First-principles data

crystal  symmetry  system  method  remark  result  experiment
La<sub>2</sub>BiO<sub>2</sub>(11-2)  P2<sub>1</sub>/c, No. 14  -  r²SCAN  -  specific surface energy 0.76 J/m^2  -
NaAuIn<sub>3</sub>Bi  Cmcm, No. 63  -  r²SCAN  -  net magnetic moment μ 0.00 μB per atom  -
Ba7CuAl17Se32  P1  -  HSE06  -  computed E<sub>g</sub> 2.78 eV  -
Ca<sub>2</sub>Lu<sub>2</sub>O<sub>5</sub>  R-3m, No. 166  -  r2SCAN+rVV10  -  B<sub>0</sub> 123 GPa  -
GaCl<sub>2</sub>F  Immm, No. 71  -  r2SCAN+rVV10  -  self-trapping energy for holes 0.92 eV; hole polaron level above the VBM 2.37 eV; hole polaron hopping barrier 0.06 eV  -
Ag<sub>2</sub>BiF<sub>5</sub>  Pnma, No. 62  -  HSE06  -  mean atomic volume 15.7 Å3/atom  -
Mo<sub>3</sub>N<sub>4</sub>  Pm-3m, No. 221  -  PBEsol  -  B<sub>0</sub> 347 GPa  -
Hf<sub>3</sub>SeS  I4mm, No. 107  -  r2SCAN+rVV10  -  mean atomic volume 19.8 Å3/atom  -
Sr2BiRuO6  C2/m  -  r²SCAN  -  B<sub>0</sub> 137 GPa  -
Ba<sub>2</sub>ZrSe<sub>2</sub>S<sub>2</sub>  I4/mmm, No. 139  -  QSGW with the vertex  -  vertex-corrected QSGW band gap 1.63 eV; minimum vertical gap E<sub>g</sub>,dir at the vertex-corrected QSGW level 1.71 eV  -
MAX-phase Cr<sub>2</sub>AlC(10-11)  -  -  r²SCAN  -  specific surface energy 2.11 J/m^2  -
KHf<sub>2</sub>N<sub>3</sub>  P-3m1, No. 164  -  the RPA on formation and cohesion (on r2SCAN's orbitals)  -  ΔE<sub>f</sub>^RPA -1.49 eV per atom  -
MgBe<sub>2</sub>(PO<sub>4</sub>)<sub>2</sub>  P-3, No. 147  -  r2SCAN+U, scaled to measurement  -  Mn²⁺ emission energy (r2SCAN+U) 2.12 eV  -
Y<sub>2</sub>Cu<sub>2</sub>O<sub>5</sub>  Pna2<sub>1</sub>, No. 33  -  HSE06  the magnetic order is undecided  net magnetic moment μ 0.00 μB per atom  -
Zr<sub>4</sub>CAs  Cmc2<sub>1</sub>, No. 36  -  r²SCAN  -  density ρ 6.64 g/cc; formation energy ΔE<sub>cp</sub> relative to the most competing phases 113 meV/atom; atomization energy per atom 6.35 eV per atom; D(E<sub>F</sub>) 0.61 per eV per atom  -
Sn2SeS  R3m  -  QSGW with the vertex  -  vertex-corrected QSGW band gap 0.00 eV  -
PtSc<sub>6</sub>Cl<sub>10</sub>  P-1, No. 2  -  r2SCAN+rVV10  -  mean atomic volume 23.4 Å3/atom  -
Cs<sub>2</sub>AgBiCl<sub>6</sub> double perovskite  Fm-3m, No. 225  -  HSEsol  -  computed E<sub>g</sub> 2.67 eV  band gap 2.77 eV (elpasolite (double perovskite), powder, indirect)
ZnAl<sub>2</sub>Te<sub>4</sub>  P-42<sub>1</sub>m, No. 113  -  DD-r2SCANH with spin-orbit coupling  -  computed E<sub>g</sub> 2.43 eV  -
Sr5CdP2F  I4/mcm  face: (0 0 1)  r²SCAN  -  {001} Wulff area fraction 2 %  -
PtTiS<sub>4</sub>  P4<sub>1</sub>22, No. 91  -  HSE06  -  computed E<sub>g</sub>^dir 1.37 eV; computed band gap including spin-orbit coupling 1.33 eV  -
Heusler Co2FeGe  Fm-3m  -  r²SCAN  -  density ρ 8.84 g/cc; formation energy ΔE<sub>cp</sub> relative to the most competing phases -23 meV/atom; atomization energy per atom 4.69 eV per atom; D(E<sub>F</sub>) 0.15 per eV per atom  -
Mg<sub>4</sub>ThN<sub>4</sub>  I4/m, No. 87  -  r²SCAN  -  computed E<sub>g</sub> 1.48 eV  -
CsZn4Ga3Al2Te3Se9  #1  -  derived from HSE06, and from the study of doping limits (r2SCAN+rVV10, against HSE06's band edges)  -  separation of the n-type and p-type Fermi-level pinning energies 0.57 eV  -
Rb<sub>5</sub>Ce<sub>2</sub>GdS<sub>8</sub>  C2/m, No. 12  -  r2SCAN+rVV10  -  shear elastic modulus 21 GPa; modulus of elasticity 53 GPa  -
fresnoite-type Rb<sub>2</sub>V<sub>3</sub>O<sub>8</sub>  -  -  r²SCAN  -  elongation of the equilibrium crystal shape 1  -
W<sub>3</sub>B<sub>2</sub>  P4/mbm, No. 127  -  r²SCAN  -  mean atomic volume 11.5 Å3/atom  -
HfPd  Cmcm, No. 63  -  r²SCAN  -  shear elastic modulus 35 GPa; modulus of elasticity 97 GPa  -
PbZr<sub>2</sub>N<sub>2</sub>  P4/nmm, No. 129  -  r²SCAN  -  computed E<sub>g</sub> 0.00 eV  -
TiO<sub>2</sub>  C2/m, No. 12  -  r²SCAN  -  shear elastic modulus 64 GPa; modulus of elasticity 174 GPa  TiO2 (rutile, P42/mnm): shear modulus 109.48 GPa (single crystal, 298 K, Hill average from single-crystal constants, Brillouin scattering), Young's modulus 284.2 GPa (polycrystal, 298 K)
Mo<sub>3</sub>GaSi<sub>5</sub>  P2, No. 3  -  r²SCAN  -  enthalpy of formation -0.41 eV per atom  -
VSb<sub>2</sub>I<sub>2</sub>  R-3m, No. 166  -  r2SCAN+rVV10  -  B<sub>0</sub> 20 GPa  -